First-principles data

Compound, Symmetry, Theory, Result
NaCdAsO₄, No. 62, r²SCAN, "hole effective mass along the b axis 1.9 m0; c-axis hole mass m_h,c 4.7 m0; m_h* (∥ a) 8.6 m0"
Sc12Fe6In, Im-3, r²SCAN, number of interstitial electrons per formula unit 0.22
Rh5Ga2Al, Pbam, r²SCAN, "ε″ (interband, 3 eV) 13; ε″ (interband, 5 eV) 6.3"
Sc₆As₂PTe₃, No. 12, r²SCAN, ⟨V_Bader⟩(Sc) 11.7 Å³; ⟨V_Bader⟩(As) 31.0 Å³; ⟨V_Bader⟩(P) 29.3 Å³; ⟨V_Bader⟩(Te) 36.6 Å³
K₃Na₂TiF₉, No. 164, r2SCAN shifted to the HSE06 gap, static index of refraction (electronic only) 1.44; electronic contribution to the dielectric constant 2.07; refractive index at a wavelength of 589 nm 1.45; birefringence in the long-wavelength limit 0.009; birefringence value (Δn) at λ = 589 nm 0.010; constringence 61
BaCaVF₇, No. 14, r2SCAN+U shifted to the HSE06 gap, energy at which direct absorption first reaches 1 per micrometre 6.53 eV; theoretical onset–gap separation (E_onset − E_gap) 2.83 eV; energy at which direct absorption first reaches 10 per micrometre 7.89 eV; direct absorption coefficient at 589 nm 0.00 per μm; theoretical maximum power conversion efficiency of a 0.5 μm thick solar cell from direct absorption 0.1 %
Sr₆YMn(BO₃)₆, No. 2, r2SCAN+U, magnetization M 0.12 μ_B/atom
Mn₂Pd₄InSn, No. 166, r²SCAN, "normalized volume derivative of the magnetic moment, (V/M)(dM/dV) 0.24; bulk modulus under hydrostatic loading 139 GPa"